Formula, Space group, System, Method, Remark, Result
L12 Fe3Pt(311) slab, "Pm-3m, #221", 5.5 Å slab, r2SCAN+rVV10, -, mean density of states in a window of roughly ±0.2 eV centred on E_F 0.673 states/eV per atom; spin polarization near E_F -53.24 %; maximum spin magnetic moment on a single atom 3.308 μ_B
Sc2SeS, R3m, "(11-20) surface, 7.3 Å film", r2SCAN+rVV10, -, mean density of states in a window of roughly ±0.2 eV centred on E_F 0.650 states/eV per atom
Mg2YAu, Cmcm, "(010) surface, 15.2 Å film", PBEsol, -, mean density of states in a window of roughly ±0.2 eV centred on E_F 0.630 states/eV per atom
ZrCr6Ge6, P6/mmm, "(10-11) surface, 3.8 Å film", r²SCAN, -, mean density of states in a window of roughly ±0.2 eV centred on E_F 0.467 states/eV per atom
Pt4PdNi5 intermetallic, "P4/mmm, #123", "(110)-oriented surface, 7.6 Å slab", PBEsol, -, mean density of states in a window of roughly ±0.2 eV centred on E_F 1.641 states/eV per atom; spin polarization near E_F -52.90 %; maximum spin magnetic moment on a single atom 0.788 μ_B
hafnium aluminum boride Hf2AlB6, "P6/mmm, #191", "(10-10)-oriented surface, 9.2 Å slab", mBEEF, -, mean density of states in a window of roughly ±0.2 eV centred on E_F 0.337 states/eV per atom
PtAu intermetallic, "Cmmm, #65", -, PBEsol, -, mean density of states in a window of roughly ±0.2 eV centred on E_F 0.580 states/eV per atom; Fermi velocity averaged over the Fermi surface 6.827 10⁵ m/s
Y5Pd4In intermetallic, "P4/mmm, #123", "(110)-oriented surface, 4.9 Å slab", r2SCAN+SOC, doubtful, mean density of states in a window of roughly ±0.2 eV centred on E_F 0.623 states/eV per atom
MgSc2Ir intermetallic, -, "(110)-oriented film, around 9 Å in thickness, indices relative to the ordered structure's axes", PBEsol, -, mean density of states in a window of roughly ±0.2 eV centred on E_F 0.780 states/eV per atom
gold indium antimonide Au4In3Sb3, "P3m1, #156", "(11-20)-oriented surface, 9.1 Å slab", r²SCAN, -, mean density of states in a window of roughly ±0.2 eV centred on E_F 0.378 states/eV per atom
Ag3Al intermetallic, "P-6m2, #187", "(11-20)-oriented surface, 7.2 Å slab", AM05, -, mean density of states in a window of roughly ±0.2 eV centred on E_F 0.280 states/eV per atom
MoPd2 intermetallic, "R-3m, #166", "(0001)-oriented surface, 13.5 Å slab", MS-B86bl, -, mean density of states in a window of roughly ±0.2 eV centred on E_F 1.054 states/eV per atom
Mg3Ga intermetallic, "R-3m, #166", "(10-11)-oriented surface, 10.4 Å slab", r²SCAN, "doubtful: the cells may differ in a second way, such as a distortion that only some of them made, so their differences needn't come from the stated change", mean density of states in a window of roughly ±0.2 eV centred on E_F 0.279 states/eV per atom
titanium silver telluride Ti3AgTe6, "R-3, #148", "(11-20)-oriented surface, 13.1 Å slab", PBEsol, -, mean density of states in a window of roughly ±0.2 eV centred on E_F 0.530 states/eV per atom
CsCl-type ScAu, -, -, r2SCAN+SOC, -, mean density of states in a window of roughly ±0.2 eV centred on E_F 0.658 states/eV per atom; Fermi velocity averaged over the Fermi surface 5.350 10⁵ m/s
Mg3PtGa3Ge2, P-62m, "(10-10) surface, 17.5 Å film", BEEF-vdW, -, mean density of states in a window of roughly ±0.2 eV centred on E_F 0.286 states/eV per atom
Pt2ZnGa2 intermetallic, "P4/mbm, #127", "(100)-oriented surface, 10.4 Å slab", vdW-DF-C09, -, mean density of states in a window of roughly ±0.2 eV centred on E_F 0.424 states/eV per atom
Zr2ZnAl intermetallic, "I4/mmm, #139", "(100)-oriented surface, 10.7 Å slab", PBEsol, -, mean density of states in a window of roughly ±0.2 eV centred on E_F 0.982 states/eV per atom
La3Zn2Sn2, Immm, "(010) surface, 9.0 Å film", PBEsol, -, mean density of states in a window of roughly ±0.2 eV centred on E_F 1.008 states/eV per atom
yttrium scandium antimonide Y4ScSb5, "I4/m, #87", "(100)-oriented surface, 19.1 Å slab", HSE06, -, mean density of states in a window of roughly ±0.2 eV centred on E_F 0.062 states/eV per atom
ScPtAgZn, -, "(110) film, about 9 Å thick, with Cd for the outermost Ag", BEEF-vdW, doubtful, mean density of states in a window of roughly ±0.2 eV centred on E_F 0.648 states/eV per atom
Co3Zn, P4/mmm, "(110) surface, 7.1 Å film", r²SCAN, -, mean density of states in a window of roughly ±0.2 eV centred on E_F 0.603 states/eV per atom; spin polarization near E_F -47.07 %; maximum spin magnetic moment on a single atom 2.014 μ_B
InSnBi intermetallic, -, "(100)-oriented film, t ≈ 9 Å, outermost In atoms replaced with Au", vdW-DF, doubtful, mean density of states in a window of roughly ±0.2 eV centred on E_F 0.514 states/eV per atom
FePt, C2/m, "(100) surface, 13.0 Å film", PBEsol, -, mean density of states in a window of roughly ±0.2 eV centred on E_F 0.842 states/eV per atom; spin polarization near E_F -50.25 %; maximum spin magnetic moment on a single atom 2.930 μ_B
cobalt copper selenide Co4CuSe8, "F-43m, #216", "(001)-oriented surface, 9.8 Å slab", vdW-DF3-opt2, -, mean density of states in a window of roughly ±0.2 eV centred on E_F 0.681 states/eV per atom
ZrNb3CN3, P3m1, -, r²SCAN, -, mean density of states in a window of roughly ±0.2 eV centred on E_F 0.414 states/eV per atom
CaRhIrSn2, P4/nmm, "(100) surface, 8.8 Å film", PBEsol, -, mean density of states in a window of roughly ±0.2 eV centred on E_F 0.517 states/eV per atom
V2GeO6(100) slab, "C2/m, #12", 20.6 Å slab, PBEsol, -, mean density of states in a window of roughly ±0.2 eV centred on E_F 0.405 states/eV per atom; spin polarization near E_F 94.92 %; maximum spin magnetic moment on a single atom 0.930 μ_B
Pd, Fm-3m, "(111) surface, 13.4 Å film", r2SCAN+rVV10, -, mean density of states in a window of roughly ±0.2 eV centred on E_F 2.215 states/eV per atom
EuRu2As2, -, "(101) film, about 8 Å thick, with Si for the outermost As", r²SCAN, -, mean density of states in a window of roughly ±0.2 eV centred on E_F 0.902 states/eV per atom; spin polarization near E_F 58.20 %; maximum spin magnetic moment on a single atom 6.477 μ_B
Rh3Ni4 intermetallic, "I4/mmm, #139", "(101)-oriented surface, 7.8 Å slab", r2SCAN+rVV10, -, mean density of states in a window of roughly ±0.2 eV centred on E_F 1.019 states/eV per atom; spin polarization near E_F -49.58 %; maximum spin magnetic moment on a single atom 1.092 μ_B
barium iron nitride BaFeN3, "C2/m, #12", "(010)-oriented surface, 4.4 Å slab", PBEsol, -, mean density of states in a window of roughly ±0.2 eV centred on E_F 0.401 states/eV per atom; spin polarization near E_F -53.57 %; maximum spin magnetic moment on a single atom 0.205 μ_B